Computed values

Calculations on NiAgCu4 [P-3m1] with MACE-MPA-0 (machine-learned potential) yield a frequency of the lowest Γ-point optical mode (negative values denote imaginary frequencies) of 47.60 cm⁻¹.
Calculations on LiYI4 [P2/m] with rev-vdW-DF2 yield a frequency of the lowest Γ-point optical mode (negative values denote imaginary frequencies) of 44.17 cm⁻¹.
Calculations on La2Sc2Sb2P [I4/mmm] with PET-OMat-S (machine-learned potential) yield a frequency of the lowest Γ-point optical mode (negative values denote imaginary frequencies) of 58.98 cm⁻¹.
Calculations on RbAuSeS2 [C2/c] with GGA-PBEsol yield a frequency of the lowest Γ-point optical mode (negative values denote imaginary frequencies) of 22.58 cm⁻¹.
Calculations on Nb1 Si4 Ti1 [F222] with PET-OMAD-S (machine-learned potential) yield a frequency of the lowest Γ-point optical mode (negative values denote imaginary frequencies) of 177.9 cm⁻¹.
With PET-OMat-S (machine-learned potential), we obtain for Co4 Ni1 Pt4 [I4/mmm] a frequency of the lowest Γ-point optical mode (negative values denote imaginary frequencies) of 69.58 cm⁻¹.
With PET-OMat-S (machine-learned potential), we obtain for Ir1 P1 Sb1 [P2₁/c] a frequency of the lowest Γ-point optical mode (negative values denote imaginary frequencies) of 94.71 cm⁻¹.
With PET-MAD-S 1.6+D3(BJ) (machine-learned potential), we obtain for Ca5 S6 Sr1 [C2/m] a frequency of the lowest Γ-point optical mode (negative values denote imaginary frequencies) of 121.4 cm⁻¹.
Calculations on Nb1 Sc1 Si1 [P4/nmm] with GGA-PBEsol yield a frequency of the lowest Γ-point optical mode (negative values denote imaginary frequencies) of 158.7 cm⁻¹.
With PET-OMAD-S (machine-learned potential), we obtain for Ag1 Y4 Zn1 [P4/mmm] a frequency of the lowest Γ-point optical mode (negative values denote imaginary frequencies) of 66.34 cm⁻¹.
Calculations on Cr1 V11 [Cmmm] with GGA-PBEsol yield a frequency of the lowest Γ-point optical mode (negative values denote imaginary frequencies) of 149.2 cm⁻¹.
With MACE-MPA-0 (machine-learned potential), we obtain for Ag3 Si1 Te4 [I4̄2m] a frequency of the lowest Γ-point optical mode (negative values denote imaginary frequencies) of 34.04 cm⁻¹.
Calculations on Ni1 Pd2 Sc3 [P3̄m1] with GGA-PBEsol yield a frequency of the lowest Γ-point optical mode (negative values denote imaginary frequencies) of 57.42 cm⁻¹.
With GGA-PBEsol, we obtain for CsAuSe2S [C2/c] a frequency of the lowest Γ-point optical mode (negative values denote imaginary frequencies) of 24.45 cm⁻¹.
With PET-MAD-S 1.6 (machine-learned potential), we obtain for La3RhSe2 [I4/mmm] a frequency of the lowest Γ-point optical mode (negative values denote imaginary frequencies) of 57.80 cm⁻¹.
Calculations on Co2Cu2Al [I4/mmm] with EAM (force field) yield a frequency of the lowest Γ-point optical mode (negative values denote imaginary frequencies) of 134.7 cm⁻¹.